First-principles data

Crystal  Method  Remark  Formation energy of the W vacancy [eV]  Formation energy of the W self-interstitial [eV]
W self-diffusion along the Σ7 (321)[-111] symmetric tilt grain boundary in bcc W  DFT (r2SCAN)  this method missed its lab check  2.23  2.33